Computed values

[r²SCAN+rVV10] UAgSmO₅ (P-1): E_f = -2.92 eV per atom
[r2SCAN] Mn₅Nb₂Ti₃ (P-3m1): E_f = -0.04 eV per atom
[r2SCAN] Ba3In2Sb4 (Pnma), no spin: E_f = -0.82 eV per atom
[r2SCAN] Hf2Ti5 (R-3m): E_f = 0.04 eV per atom
[r2SCAN] Co₄B₂H (I-42m): E_f = -0.06 eV per atom
[r2SCAN] Be₃Ru₉O₄ (P3m1): E_f = -1.15 eV per atom
[r²SCAN+rVV10] Rb2PdCr2Te2Se2 (Fmm2): E_f = -0.77 eV per atom
[HSE06] TlRbI₂Br₂ (Pnma): E_f = -0.93 eV per atom
[r2SCAN] Zr₃MnN₅ (P2₁/m): E_f = -1.48 eV per atom
[r2SCAN] SnRbAs (P6₃mc): E_f = -0.48 eV per atom
[r²SCAN+rVV10] In₂Ge₂Te₅ (P-31m): E_f = -0.23 eV per atom
[r²SCAN+rVV10] AuGeSe₃ (C2/m): E_f = -0.14 eV per atom